Formula; Space group; Functional; Result
HfRuPt2; P4/mmm; r2SCAN; "Hf–Ru nearest-neighbor distance 2.77 Å; first-neighbor distance r(Pt–Pt) 2.77 Å"
CuWO4; P-1; r2SCAN; "W–O nearest-neighbor distance 1.75 Å; Cu–O nearest-neighbor distance 1.88 Å"
Zn3Co2Al4O12; C2/m; r2SCAN+U; "Al–O nearest-neighbor distance 1.90 Å; Co–O nearest-neighbor distance 1.92 Å; Zn–O nearest-neighbor distance 1.93 Å"
Y3Cu3Al; C2/m; r2SCAN; "Cu–Al nearest-neighbor distance 2.45 Å; first-neighbor distance r(Cu–Cu) 2.47 Å; Y–Cu nearest-neighbor distance 2.93 Å"
TiTaSe4; C2/m; r2SCAN+rVV10; "Ti–Se nearest-neighbor distance 2.56 Å; Ta–Se nearest-neighbor distance 2.57 Å"
CaLaPd5Sn2; P4/mmm; r2SCAN; "Pd–Sn nearest-neighbor distance 2.61 Å; La–Pd nearest-neighbor distance 2.97 Å; first-neighbor distance r(Pd–Pd) 2.97 Å; Ca–Sn nearest-neighbor distance 3.46 Å"
Rb4OF2; Pbam; r2SCAN+rVV10; "Rb–O nearest-neighbor distance 2.65 Å; Rb–F nearest-neighbor distance 2.83 Å"
BaSrCu3AmO7; Pmm2; r2SCAN; "Cu–O nearest-neighbor distance 1.84 Å; Am–O nearest-neighbor distance 2.38 Å; Sr–O nearest-neighbor distance 2.70 Å; Ba–O nearest-neighbor distance 2.72 Å"
Na3Ni2PtO6; C2/m; r2SCAN+U; "Pt–O nearest-neighbor distance 2.01 Å; Ni–O nearest-neighbor distance 2.07 Å; Na–O nearest-neighbor distance 2.33 Å"
Y3ZrRh4; P4/mmm; r2SCAN; "Zr–Rh nearest-neighbor distance 2.81 Å; Y–Rh nearest-neighbor distance 2.93 Å"
Fr2AgAuCl6; I4/mmm; r2SCAN+rVV10; "Au–Cl nearest-neighbor distance 2.34 Å; Ag–Cl nearest-neighbor distance 2.40 Å; Fr–Cl nearest-neighbor distance 3.65 Å"
TlGa4I5; Immm; r2SCAN+rVV10; "Ga–I nearest-neighbor distance 3.21 Å; Tl–I nearest-neighbor distance 3.31 Å"
Zr3AgGa3; C2/m; r2SCAN; "first-neighbor distance r(Ga–Ga) 2.42 Å; Ag–Ga nearest-neighbor distance 2.50 Å; Zr–Ga nearest-neighbor distance 2.80 Å"
BiTeO4; C2/c; r2SCAN; "Te–O nearest-neighbor distance 2.03 Å; Bi–O nearest-neighbor distance 2.15 Å"
NiVSe4; P2/m; r2SCAN+rVV10; "Ni–Se nearest-neighbor distance 2.39 Å; V–Se nearest-neighbor distance 2.48 Å"
Fe3Rh4Ga; P4/mmm; r2SCAN; "Fe–Rh nearest-neighbor distance 2.59 Å; Rh–Ga nearest-neighbor distance 2.59 Å"
NbCoRhGa; F-43m; r2SCAN; "Co–Ga nearest-neighbor distance 2.64 Å; Nb–Co nearest-neighbor distance 2.64 Å; Rh–Ga nearest-neighbor distance 2.64 Å"
RhSi4P4; P1; r2SCAN; "Si–P nearest-neighbor distance 2.23 Å; Rh–Si nearest-neighbor distance 2.35 Å"
MoCrP2; Imm2; r2SCAN; "Cr–P nearest-neighbor distance 2.39 Å; Mo–P nearest-neighbor distance 2.43 Å"
Ca2UF8; I4/mmm; r2SCAN+U; "U–F nearest-neighbor distance 2.29 Å; Ca–F nearest-neighbor distance 2.36 Å"
Ca4Ce3PuN8; R-3m; r2SCAN; "Pu–N nearest-neighbor distance 2.38 Å; Ce–N nearest-neighbor distance 2.41 Å; Ca–N nearest-neighbor distance 2.58 Å"
CaPtIn3; I4mm; r2SCAN; "Pt–In nearest-neighbor distance 2.62 Å; Ca–Pt nearest-neighbor distance 3.31 Å"
La2MgBi; P4/mmm; r2SCAN+rVV10; "first-neighbor distance r(La–La) 3.44 Å; La–Bi nearest-neighbor distance 3.45 Å; La–Mg nearest-neighbor distance 3.49 Å"
Cs2NaMnF6; C2/m; r2SCAN+U; "Mn–F nearest-neighbor distance 1.88 Å; Na–F nearest-neighbor distance 2.23 Å; Cs–F nearest-neighbor distance 3.04 Å"
NiCoCr4S8; F-43m; r2SCAN; "Co–S nearest-neighbor distance 2.27 Å; Ni–S nearest-neighbor distance 2.27 Å; Cr–S nearest-neighbor distance 2.40 Å"
MoRh4; I4/m; r2SCAN; "first-neighbor distance r(Rh–Rh) 2.67 Å; Mo–Rh nearest-neighbor distance 2.69 Å"
As3P; Cmcm; r2SCAN; "As–P nearest-neighbor distance 2.35 Å; first-neighbor distance r(As–As) 2.47 Å"
LaFeN3; P-1; r2SCAN; "first-neighbor distance r(N–N) 1.26 Å; Fe–N nearest-neighbor distance 1.78 Å; La–N nearest-neighbor distance 2.53 Å"
Na2Al2Se3; C2/m; r2SCAN; "Al–Se nearest-neighbor distance 2.44 Å; Na–Se nearest-neighbor distance 2.97 Å"
TlAc2OsO8; P-1; r2SCAN; "Os–O nearest-neighbor distance 1.80 Å; Tl–O nearest-neighbor distance 2.01 Å; Ac–O nearest-neighbor distance 2.52 Å"
Sr6AgIn5; Cmmm; r2SCAN; "Sr–Ag nearest-neighbor distance 3.43 Å; Sr–In nearest-neighbor distance 3.44 Å"
SrCa2Te3; Immm; r2SCAN+rVV10; "Ca–Te nearest-neighbor distance 3.17 Å; Sr–Te nearest-neighbor distance 3.24 Å"